{"formula": "pair of neutral Rb and W atoms in vacuum", "case": "most stable electronic state found within the spin-unrestricted approach", "xc": "scalar-relativistic r²SCAN", "mean-square total spin ⟨S²⟩ at a distance of 2.4 Å": 8.83, "mean-square total spin ⟨S²⟩ at a distance of 2.6 Å": 8.84, "mean-square total spin ⟨S²⟩ at a distance of 2.8 Å": 8.85}
{"formula": "an isolated pair of neutral Al and Ta atoms", "case": "lowest electronic state found, spin-unrestricted", "xc": "scalar-relativistic r²SCAN", "mean-square total spin ⟨S²⟩ at a distance of 2 Å": 6.07, "mean-square total spin ⟨S²⟩ at a distance of 2.2 Å": 12.01, "mean-square total spin ⟨S²⟩ at a distance of 2.4 Å": 12.01}
{"formula": "pair of neutral Mo and Ta atoms in vacuum", "case": "most stable electronic state found within the spin-unrestricted approach", "xc": "scalar-relativistic r²SCAN", "mean-square total spin ⟨S²⟩ at a distance of 1.4 Å": 0.75, "mean-square total spin ⟨S²⟩ at a distance of 1.5 Å": 0.75, "mean-square total spin ⟨S²⟩ at a distance of 1.6 Å": 0.76, "mean-square total spin ⟨S²⟩ at a distance of 1.8 Å": 0.78, "mean-square total spin ⟨S²⟩ at a distance of 2 Å": 1.39}
{"formula": "an isolated pair of neutral Y and Ta atoms", "case": "lowest electronic state found, spin-unrestricted", "xc": "scalar-relativistic r²SCAN", "mean-square total spin ⟨S²⟩ at a distance of 0.35 Å": 6.00, "mean-square total spin ⟨S²⟩ at a distance of 0.4 Å": 0.00, "mean-square total spin ⟨S²⟩ at a distance of 0.45 Å": 0.00, "mean-square total spin ⟨S²⟩ at a distance of 0.5 Å": 0.00, "mean-square total spin ⟨S²⟩ at a distance of 0.6 Å": 0.00, "mean-square total spin ⟨S²⟩ at a distance of 0.7 Å": 0.00}